First-principles data

* TiMoC (space group P3m1), neutral C vacancy, 27-atom cell, from the pure elements: PBE defect formation energy 2.2 eV